Calculated properties

HfPd₉Te₂ (P4/mmm) / DFT (r2SCAN) / bandgap calculated with spin–orbit coupling (SOC): 0.00 eV